DFT results

wz-CoO(0001) with 5.7 bridging OH nm⁻², as a model of the native oxide on cobalt, reaction [C4H9O3P]* + MoO2Cl2 → Cl* + [C4H9O3P]MoO2Cl* at a full inhibitor layer of butylphosphonic acid (bound by BuPO3H2 → PC4H10O3* + H*; 2.8 per nm²), less one molecule per cell,, lateral cell area: 1.40 nm²; rev-vdW-DF2//r2SCAN+rVV10 (remark: not checked against measurements; other bonds change too; this method nearly closes the oxide's gap); final-state energy with products adsorbed, relative to reactants at infinite separation: -1.40 eV
Si(100)-(2×1), with one H on each dimer atom, carrying the product of Ru(dmbd)(CO)3 → Ru(dmbd)(CO)2* + CO, reaction Ru(dmbd)(CO)2* + H2 → RuH(CO)2(dmbd·H)* (and then RuC8H12O2 leaves to the gas), lateral cell area: 1.18 nm²; r2SCAN+rVV10 (remark: not checked against measurements); final-state energy with products adsorbed, relative to reactants at infinite separation: 0.13 eV; ΔE, separated reactants → separated products: 0.52 eV; product desorption energy: 0.38 eV
amorphous HfO2 film surface with an areal OH density of 6.7/nm², reaction O-H* + LaCp3 → O-La(C5H5)2* + CpH (LaCp3 = tris(cyclopentadienyl)lanthanum), lateral cell area: 1.19 nm²; optB88-vdW//r2SCAN+rVV10 (remark: not checked against measurements; one patch of a glass that a learned potential made); final-state energy with products adsorbed, relative to reactants at infinite separation: -2.00 eV; ΔE, separated reactants → separated products: -1.42 eV; product desorption energy: 0.57 eV
hydroxylated rutile SnO2(110) with terminal and bridging OH at 4.7 and 4.7 per nm² respectively, reaction Ru(dmbd)(CO)3 → Ru(dmbd)(CO)2* + CO (Ru(dmbd)(CO)3 = tricarbonyl(2,3-dimethylbutadiene)ruthenium), lateral cell area: 1.29 nm²; rev-vdW-DF2//r2SCAN+rVV10 (remark: not checked against measurements; sensitive to the slab's thickness); final-state energy with products adsorbed, relative to reactants at infinite separation: 0.83 eV; ΔE, separated reactants → separated products: 0.89 eV; product desorption energy: 0.06 eV
amorphous SiO2 film surface with an areal OH density of 4.1/nm², reaction O-[C3H9Si]* + Si(NCO)4 → O-Si(NCO)3* + [C3H9Si]NCO at a full inhibitor layer of (dimethylamino)trimethylsilane (bound by SiMe3(NMe2) + H* → SiC3H9* + C2H7N; 2.8 per nm²), lateral cell area: 1.45 nm²; ωB97M-V//r2SCAN+rVV10 (remark: not checked against measurements; one patch of a glass that a learned potential made; the slab has a lower form); final-state energy with products adsorbed, relative to reactants at infinite separation: -0.82 eV
pristine (100) surface of TiN, reaction [C6H6N]* + ZrCp(NMe2)3 → NMe2* + [C6H6N]Zr(C5H5)(NMe2)2* (ZrCp(NMe2)3 = (cyclopentadienyl)tris(dimethylamido)zirconium) at a full inhibitor layer of aniline (bound by aniline → C6H6N* + ½ H2; 4.5 per nm²), less one molecule per cell,, lateral cell area: 1.78 nm²; rev-vdW-DF2//r2SCAN+rVV10 (remark: not checked against measurements; a product has no bond to the surface, and might desorb; other bonds change too); final-state energy with products adsorbed, relative to reactants at infinite separation: -0.54 eV
pristine W(110), reaction Mo(NtBu)2(NMe2)2 → Mo(NtBu)2(NMe2)* + NMe2* (Mo(NtBu)2(NMe2)2 = bis(tert-butylimido)bis(dimethylamido)molybdenum) at a full inhibitor layer of aniline (bound by aniline → C6H6N* + ½ H2; 2.7 per nm²), less one molecule per cell,, lateral cell area: 1.48 nm²; r2SCAN+rVV10 (remark: not checked against measurements); final-state energy with products adsorbed, relative to reactants at infinite separation: -1.36 eV
Mo native oxide, modeled as a-MoO3 with 4.1 OH/nm², reaction O-H* + MoCl5 → O-MoCl4* + HCl at a full inhibitor layer of bis(dimethylamino)dimethylsilane (bound by SiMe2(NMe2)2 + H* → SiC4H12N* + C2H7N; 2.0 per nm²), less one molecule per cell,, lateral cell area: 1.46 nm²; optB88-vdW//r2SCAN+rVV10 (remark: not checked against measurements; one patch of a glass that a learned potential made; the reference layer relaxed to a lower form); final-state energy with products adsorbed, relative to reactants at infinite separation: -1.23 eV; ΔE, separated reactants → separated products: -0.95 eV
pristine Ru(0001), reaction C4H11O3Si* + H2 → Si(nBu)(OH)3 + H* at a full inhibitor layer of butyltrihydroxysilane (bound by Si(nBu)(OH)3 → SiC4H11O3* + ½ H2; 5.1 per nm²), lateral cell area: 1.57 nm²; optB88-vdW//r2SCAN+rVV10 (remark: r2SCAN+rVV10 missed its lab check on layers' densities and losses; other bonds change too); final-state energy with products adsorbed, relative to reactants at infinite separation: 0.34 eV; ΔE, separated reactants → separated products: 1.82 eV; product desorption energy: 1.48 eV
pristine Cu(111), reaction Co(CO)3(NO) → Co(CO)2(NO)* + CO* at a full inhibitor layer of aniline (bound by aniline → C6H6N* + ½ H2; 5.4 per nm²), lateral cell area: 1.48 nm²; r2SCAN+rVV10 (remark: not checked against measurements; a surface atom is drawn up, over an unknown barrier); final-state energy with products adsorbed, relative to reactants at infinite separation: 2.13 eV
pristine Mo(110), reaction Si(OH)(OtBu)3 → Si(OtBu)3* + OH* (Si(OH)(OtBu)3 = tris(tert-butoxy)(hydroxy)silane) at a full inhibitor layer of (dimethylamino)trimethylsilane (bound by SiMe3(NMe2) → SiC5H14N* + ½ H2; 2.0 per nm²), lateral cell area: 1.54 nm²; optB88-vdW//r2SCAN+rVV10 (remark: not checked against measurements; a product has no bond to the surface, and might desorb; other bonds change too; the inhibitors move aside, over an unknown barrier); final-state energy with products adsorbed, relative to reactants at infinite separation: -1.63 eV
bare cubic TaN(100), distorted, reaction HfCpCl3 → Hf(C5H5)Cl2* + Cl* (HfCpCl3 = trichloro(cyclopentadienyl)hafnium), 1.54 nm² cell; rev-vdW-DF2//r2SCAN+rVV10 (remark: not checked against measurements; a structure isn't fully relaxed; its electronic state is in doubt; the ideal slab's distortion is peculiar to this cell); adsorbed-product state energy with respect to the isolated reactants (with annealing of the surface): -2.98 eV